{"compound": "the 180° domain wall on (31-40) in wurtzite CuBr", "system": "an IDB* with a kink every 3½ cells, whose step moves those kinks", "method": "r2SCAN meta-GGA", "remark": "not checked against measurements; the functionals may have ended in unlike forms of the wall", "σDW [mJ/m²]": 9.4}
{"compound": "180° domain wall parallel to (112̄0) in Al₀.₆₆₇Mg₀.₁₆₇Zr₀.₁₆₇N (wurtzite, P6_3mc)", "system": "armchair domain wall, single random-alloy snapshot (240 sites)", "method": "LDA on r2SCAN+rVV10 geometries", "remark": "not checked against measurements", "σDW [mJ/m²]": 236, "average activation energy per unit wall area for moving a flat domain wall by one step [mJ/m²]": 145}